Cd3SeSnTe3 (#160) was studied in r²SCAN, where its volume per atom equals 36 Å^3/atom.

Al3Bi2SbO6 (C2/m) was studied in PBEsol, where its volume per atom equals 13 Å^3/atom.

Ta3TiV2N6 (P-6) was studied in LDA, where its volume per atom equals 10 Å^3/atom.

Cd4HgSSe4 (#160) (+0.8% biaxial strain in the (0001) plane) was studied in Stillinger-Weber (force field), where its volume per atom equals 27 Å^3/atom.